Calculated properties

crystal & case & theory & remark & Wiberg bond order between the central In and the leaving O & central In atomic charge (IAO) [e] & q$_{IAO}$(leaving O) [e] \\
\hline
the third transition state in the aqueous cleavage of the In-O bond of In(OH)2(H2O)-OZn(OH)(H2O)2 (a cluster model of an oxide of In, Ga, Zn or Sn, such as IGZO or ITO) by HCl & 3 further explicit waters, etchant at 1 mol/L, its parts already together, a path on which the metal first binds the new group; at this point: In-O breaks & ωB97M-V/SMD//B3LYP-D4 & - & 0.06 & 1.48 & -0.84 \\
the third transition state in the aqueous cleavage of the In-O bond of [In(OH)3-OSi(OH)3]⁻ (a cluster model of a silicate of In) by F⁻ & 3 further explicit waters, etchant at 1 mol/L, a path on which the metal first binds the new group; at this point: In-O breaks & ωB97M-V/SMD//B3LYP-D4 & continuum solvation is poor at so high a charge & 0.07 & 1.53 & -0.93 \\
second intermediate in the aqueous cleavage of the In-O bond of In(OH)2(H2O)-OSn(OH)3 (a cluster model of an oxide of In, Ga, Zn or Sn, such as IGZO or ITO) by HF2⁻ & 3 further explicit waters, etchant at 1 mol/L, a path on which the metal first binds the new group; at this point: with the bond whole and a new group other than water on the metal & ωB97M-V/SMD//B3LYP-D4 & - & 0.28 & 1.60 & -0.87 \\
second intermediate in the aqueous cleavage of the In-O bond of In(OH)2(H2O)-OGa(OH)2(H2O) (a cluster model of an oxide of In, Ga, Zn or Sn, such as IGZO or ITO) by H3PO4 & 3 further explicit waters, etchant at 1 mol/L, a path on which the metal first binds the new group; at this point: with the bond whole and a new group other than water on the metal & ωB97M-V/SMD//B3LYP-D4 & - & 0.37 & 1.61 & -0.87 \\